First-principles data

Au3TaSSe3 (space group R3m), at the lattice parameters of Ag3TaSSe3 by DD-PBE0 -> calculated E_g^dir 1.883 eV
Ba4N2Se (space group Cmcm) by HSE06 -> calculated band gap 1.00 eV
KNaPH (space group P3m1) by PBEsol -> effective mass of electrons 0.27 m_0
Be2CdZn2S5 (space group R3m) by r²SCAN+SOC -> m_h* (harmonic average over directions) 0.768 m_0
Ru2CuAl6 (space group P-3m1) by PET-OMAD-S (machine-learned potential) -> volume 16.2 Å³ per atom
Al2NP (space group P3m1), P = 1.5 GPa by MACE-MPA-0 (machine-learned potential) -> volume 15.0 Å³ per atom
NbCu2Zn3 (space group P4/mmm) by PET-OMat-S (machine-learned potential) -> softest optical mode frequency at q = 0 (negative if unstable) 99.39 cm-1
Cs2Ca2AsBi (space group P4mm) by PBEsol -> formation energy from the elements -0.81 eV per atom
HfZrPtSe6 (space group P3m1) by WC (remark: doubtful: the gap is so narrow that the bands may be crossed or inverted) -> calculated E_g^dir 0.872 eV
Cu2Te2Se (space group R-3m) by PET-MAD-S 1.6 (machine-learned potential) -> volume 22.4 Å³ per atom
In2AlGaSe6 (space group P1), at 2 GPa by r²SCAN+D3(BJ)-ATM -> calculated E_g^dir 1.522 eV
In2Ga2AsSbP2 (space group Pm) by PET-OMAD-S (machine-learned potential) -> volume 25.3 Å³ per atom